PdSTe (space group P3m1, #156) by r2SCAN+rVV10 -> layer strain when freed -2.0 %, layer spacing in the crystal 4.84 Å, shortest contact between layers 3.12 Å
Ga2Mg2SSe4 (space group P-3m1, #164) by r2SCAN+rVV10 -> layer strain when freed 0.0 %, layer spacing in the crystal 15.87 Å, shortest contact between layers 3.96 Å
AlAuBaSr (space group R3m, #160) by r2SCAN+rVV10 -> layer strain when freed 2.0 %, layer spacing in the crystal 8.44 Å, shortest contact between layers 4.84 Å
DyGeI2Tm (space group R3m, #160) by r2SCAN+rVV10 -> layer strain when freed 0.0 %, layer spacing in the crystal 10.47 Å, shortest contact between layers 4.20 Å
beryllium imide (BeNH) (space group P4/nmm, #129) by r2SCAN+rVV10 -> layer strain when freed 0.0 %, layer spacing in the crystal 4.52 Å, shortest contact between layers 2.34 Å
Ba2IrMg (space group R3m, #160) by r2SCAN+rVV10 -> layer strain when freed 0.4 %, layer spacing in the crystal 8.34 Å, shortest contact between layers 4.89 Å
Ta2IrS6 (space group C2/m) by r2SCAN+rVV10 -> layer strain when freed 0.0 %, layer spacing in the crystal 6.05 Å, shortest contact between layers 3.55 Å
ordered GaSe0.5S0.5 (space group P-3m1, #164) by r2SCAN+rVV10 -> layer strain when freed 0.0 %, layer spacing in the crystal 7.91 Å, shortest contact between layers 3.82 Å